The etch step (*O)SiF3 + HCl(g) → *OH + SiClF3(g) (HCl breaking the last Si-O back bond; once the site has reacted with 2 HF) on α-cristobalite SiO2(101) with a surface fluorine density of 4.9 nm⁻² (cell area 1.63 nm²) was studied in transition-state theory on RPBE//r²SCAN+rVV10 (remark: r2SCAN+rVV10 missed its lab check on barriers), where its decadic logarithm of the barrier-crossing frequency per vacant site in s⁻¹ from the gas at 1 Torr and 25 °C equals -28.6, its decadic logarithm of the barrier-crossing frequency per vacant site in s⁻¹ from the gas at 1 Torr and 250 °C equals -15.6 and its decadic logarithm of the barrier-crossing frequency per vacant site in s⁻¹ from the gas at 1 Torr and 600 °C equals -8.6.

Substitutional P on the Zn site in indium gallium zinc oxide (ZnInGaO4) (space group R3m) was studied in HSE (remark: this charge state isn't settled), where its nearest-neighbour P–O distance, charge state +3 equals 1.55 Å and its P off-site displacement, q = +3 equals 0.18 Å.

a free-standing (110) film of 8 cation layers cut from monoclinic (P21/c) HfO2 (with 3 HCl taken up on each face per 38 Å² cell) was studied in LDA on r²SCAN+rVV10 geometries (remark: not checked against measurements; some molecules are loosely bound and turn easily; sensitive to the arrangement of H), where its absolute vacuum-level difference between the two surfaces equals 0.04 eV.

Within harmonic transition-state theory on RPBE//rev-vdW-DF2, the reaction RuH2(PF3)* → RuH(PF3)* + H* on Ru(0001) (remark: the barrier may be too low, as DFT didn't follow the whole path) is found to have a base-10 logarithm of the forward reaction rate constant in s⁻¹ at 200 °C of 12.3, a base-10 logarithm of the forward reaction rate constant in s⁻¹ at 300 °C of 12.5 and a base-10 logarithm of the forward reaction rate constant in s⁻¹ at 400 °C of 12.6.

A C atom (in CH3O; bonded to 3 H and O) of the adsorbed product of the step MeOH → OMe* + H* (MeOH dissociates at a bond to H) on O(2×1)/Mo(110) with threefold-hollow adsorption at θ_O = 0.5 (θ = 0.89 nm⁻²) was studied in RPBE ΔSCF on r²SCAN+rVV10 geometries (remark: not checked against measurements; the product may have lower forms), where its core-level C 1s binding-energy shift (relative to C bonded to 3 H and O in gaseous MeOH, after adding the adsorbate-free surface's work function) equals -1.58 eV.

The reaction Si-H* + PH3 → Si-PH2* + H2 on Si(110):H with one Si–H bond per top-layer atom (1.25 nm² supercell, gas pressure 10 Pa) was studied in transition-state theory on optB88-vdW//r²SCAN+rVV10 (remark: r2SCAN+rVV10 missed its lab check on sticking probabilities; with estimated vibrations), where its log10(net TOF / s⁻¹) at 150 °C, without competing reactions equals -21.2, its log10(net TOF / s⁻¹) at 250 °C, without competing reactions equals -16.8, its log10(net TOF / s⁻¹) at 350 °C, without competing reactions equals -13.8 and its log10(net TOF / s⁻¹) at 450 °C, without competing reactions equals -11.5.